Simulation summary

| Crystal | Symmetry | Method | Result |
|---|---|---|---|
| VRu2Rh5 | Fmm2 | DFT-r2SCAN | interband imaginary permittivity ε″ at 0.5 eV 159; interband imaginary permittivity ε″ at 0.75 eV 102; interband imaginary permittivity ε″ at 1 eV 83; interband imaginary permittivity ε″ at 1.25 eV 73; interband imaginary permittivity ε″ at 1.5 eV 62; interband imaginary permittivity ε″ at 2 eV 46 |
| Pt₄Zn₂Zr₃ | C2/m, no. 12 | DFT-r2SCAN | interband imaginary permittivity ε″ at 3 eV 12; interband imaginary permittivity ε″ at 5 eV 13 |
| PdPt₃Sc₄ | P4/mmm, no. 123 | DFT-r2SCAN | interband imaginary permittivity ε″ at 0.5 eV 33; interband imaginary permittivity ε″ at 0.75 eV 12; interband imaginary permittivity ε″ at 1 eV 9.6; interband imaginary permittivity ε″ at 1.25 eV 9.4; interband imaginary permittivity ε″ at 1.5 eV 7.4; interband imaginary permittivity ε″ at 2 eV 6.0 |
| Cu₂MgZn₃ | Cmcm, no. 63 | DFT-r2SCAN | interband imaginary permittivity ε″ at 0.5 eV 105; interband imaginary permittivity ε″ at 0.75 eV 65; interband imaginary permittivity ε″ at 1 eV 45; interband imaginary permittivity ε″ at 1.25 eV 30; interband imaginary permittivity ε″ at 1.5 eV 25; interband imaginary permittivity ε″ at 2 eV 21 |
| PdSi₂SrZn | I4̄m2, no. 119 | DFT-r2SCAN | interband imaginary permittivity ε″ at 0.5 eV 24; interband imaginary permittivity ε″ at 0.75 eV 26; interband imaginary permittivity ε″ at 1 eV 20; interband imaginary permittivity ε″ at 1.25 eV 12; interband imaginary permittivity ε″ at 1.5 eV 8.9; interband imaginary permittivity ε″ at 2 eV 9.0 |
| Co₂PdPt₃ | P4/mmm, no. 123 | DFT-r2SCAN | interband imaginary permittivity ε″ at 3 eV 13; interband imaginary permittivity ε″ at 5 eV 5.5 |
| CaLa₅Se₆ | C2/m, no. 12 | r2SCAN+rVV10 | interband imaginary permittivity ε″ at 3 eV 1.3; interband imaginary permittivity ε″ at 5 eV 7.5 |
| Cu₃Pt₂Y | P6/mmm, no. 191 | DFT-r2SCAN | interband imaginary permittivity ε″ at 3 eV 12; interband imaginary permittivity ε″ at 5 eV 6.1 |
| NiPdSb | P4/nmm, no. 129 | DFT-r2SCAN | interband imaginary permittivity ε″ at 0.5 eV 31; interband imaginary permittivity ε″ at 0.75 eV 53; interband imaginary permittivity ε″ at 1 eV 33; interband imaginary permittivity ε″ at 1.25 eV 20; interband imaginary permittivity ε″ at 1.5 eV 16; interband imaginary permittivity ε″ at 2 eV 11 |
| AuKSn₃ | I4mm, no. 107 | DFT-r2SCAN | interband imaginary permittivity ε″ at 3 eV 17; interband imaginary permittivity ε″ at 5 eV 4.5 |
| As₂NbTi₂ | P4/mbm, no. 127 | DFT-r2SCAN | interband imaginary permittivity ε″ at 0.5 eV 74; interband imaginary permittivity ε″ at 0.75 eV 52; interband imaginary permittivity ε″ at 1 eV 40; interband imaginary permittivity ε″ at 1.25 eV 28; interband imaginary permittivity ε″ at 1.5 eV 24; interband imaginary permittivity ε″ at 2 eV 19 |
| Ag₃BaZn | P6₃/mmc, no. 194 | DFT-r2SCAN | interband imaginary permittivity ε″ at 0.5 eV 49; interband imaginary permittivity ε″ at 0.75 eV 41; interband imaginary permittivity ε″ at 1 eV 33; interband imaginary permittivity ε″ at 1.25 eV 21; interband imaginary permittivity ε″ at 1.5 eV 18; interband imaginary permittivity ε″ at 2 eV 15 |
| Ca₃Ga₂Si₂ | C2/m, no. 12 | DFT-r2SCAN | interband imaginary permittivity ε″ at 0.5 eV 6.7; interband imaginary permittivity ε″ at 0.75 eV 14; interband imaginary permittivity ε″ at 1 eV 15; interband imaginary permittivity ε″ at 1.25 eV 12; interband imaginary permittivity ε″ at 1.5 eV 15; interband imaginary permittivity ε″ at 2 eV 13 |
| CoMnRuSb | F4̄3m, no. 216 | DFT-r2SCAN | interband imaginary permittivity ε″ at 3 eV 18; interband imaginary permittivity ε″ at 5 eV 6.9 |
| Au₆CuPd₂ | C2/m, no. 12 | DFT-r2SCAN | interband imaginary permittivity ε″ at 3 eV 8.8; interband imaginary permittivity ε″ at 5 eV 5.0 |
| CoGa₁₂Sc₄ | Im3̄m, no. 229 | DFT-r2SCAN | interband imaginary permittivity ε″ at 0.5 eV 101; interband imaginary permittivity ε″ at 0.75 eV 58; interband imaginary permittivity ε″ at 1 eV 61; interband imaginary permittivity ε″ at 1.25 eV 50; interband imaginary permittivity ε″ at 1.5 eV 29; interband imaginary permittivity ε″ at 2 eV 25 |
| CaY3In4 | R-3m | DFT-r2SCAN | interband imaginary permittivity ε″ at 0.5 eV 22; interband imaginary permittivity ε″ at 0.75 eV 19; interband imaginary permittivity ε″ at 1 eV 34; interband imaginary permittivity ε″ at 1.25 eV 31; interband imaginary permittivity ε″ at 1.5 eV 29; interband imaginary permittivity ε″ at 2 eV 26 |
| Ca₂MgZn₃ | P6₃/mmc, no. 194 | DFT-r2SCAN | interband imaginary permittivity ε″ at 0.5 eV 95; interband imaginary permittivity ε″ at 0.75 eV 60; interband imaginary permittivity ε″ at 1 eV 44; interband imaginary permittivity ε″ at 1.25 eV 26; interband imaginary permittivity ε″ at 1.5 eV 18; interband imaginary permittivity ε″ at 2 eV 9.2 |
| Ga₃LaY | Cmcm, no. 63 | DFT-r2SCAN | interband imaginary permittivity ε″ at 3 eV 13; interband imaginary permittivity ε″ at 5 eV 10 |
| Ag3Mn4ZrO12 | Im-3 | r2SCAN+U | interband imaginary permittivity ε″ at 0.5 eV 16; interband imaginary permittivity ε″ at 0.75 eV 17; interband imaginary permittivity ε″ at 1 eV 6.6; interband imaginary permittivity ε″ at 1.25 eV 2.8; interband imaginary permittivity ε″ at 1.5 eV 2.3; interband imaginary permittivity ε″ at 2 eV 6.2 |
| AsC₂SnTa₄ | P6̄m2, no. 187 | DFT-r2SCAN | interband imaginary permittivity ε″ at 0.5 eV 54; interband imaginary permittivity ε″ at 0.75 eV 50; interband imaginary permittivity ε″ at 1 eV 37; interband imaginary permittivity ε″ at 1.25 eV 25; interband imaginary permittivity ε″ at 1.5 eV 29; interband imaginary permittivity ε″ at 2 eV 19 |
| CrFeNb₂ | Fm3̄m, no. 225 | DFT-r2SCAN | interband imaginary permittivity ε″ at 0.5 eV 64; interband imaginary permittivity ε″ at 0.75 eV 61; interband imaginary permittivity ε″ at 1 eV 61; interband imaginary permittivity ε″ at 1.25 eV 48; interband imaginary permittivity ε″ at 1.5 eV 45; interband imaginary permittivity ε″ at 2 eV 41 |
| Zr2AgAu | P4mm | DFT-r2SCAN | interband imaginary permittivity ε″ at 3 eV 13; interband imaginary permittivity ε″ at 5 eV 8.3 |
| Au₂Cd₂CuInY₃ | Amm2, no. 38 | DFT-r2SCAN | interband imaginary permittivity ε″ at 0.5 eV 42; interband imaginary permittivity ε″ at 0.75 eV 35; interband imaginary permittivity ε″ at 1 eV 31; interband imaginary permittivity ε″ at 1.25 eV 27; interband imaginary permittivity ε″ at 1.5 eV 23; interband imaginary permittivity ε″ at 2 eV 18 |